Al4Fe5Mn in P4/mmm | PBEsol+DMFT | max. long-lived d moment (PM state): 1.849 μB | maximum instantaneous local moment of a d shell: 2.568 μB
TaNb6WC4 in P3m1 | PBEsol+DMFT | max. long-lived d moment (PM state): 0.053 μB | maximum instantaneous local moment of a d shell: 1.686 μB | quasiparticle mass renormalization: 1.061
Mn2S6Ti in P-3m1 | PBEsol+DMFT | max. long-lived d moment (PM state): 2.852 μB | maximum instantaneous local moment of a d shell: 3.138 μB
HgMn3S2Te2 in R3m | PBEsol+DMFT | max. long-lived d moment (PM state): 4.487 μB | maximum instantaneous local moment of a d shell: 4.533 μB
Co3Hf8Ni in P4/mmm, +1.5% (001) biaxial strain | PBEsol+DMFT | max. long-lived d moment (PM state): 0.592 μB | maximum instantaneous local moment of a d shell: 1.515 μB | quasiparticle mass renormalization: 1.575
AgCu2O4 in P2/m | PBEsol+DMFT | max. long-lived d moment (PM state): 0.186 μB | maximum instantaneous local moment of a d shell: 0.836 μB | quasiparticle mass renormalization: 1.431
Cs2I6NaV in P-3m1, +1.5% shear deformation between [1-100] and [0001] | PBEsol+DMFT | max. long-lived d moment (PM state): 2.178 μB | maximum instantaneous local moment of a d shell: 2.431 μB
FeMn3Ni3 in R3m | PBEsol+DMFT | max. long-lived d moment (PM state): 0.584 μB | maximum instantaneous local moment of a d shell: 2.145 μB | quasiparticle mass renormalization: 1.703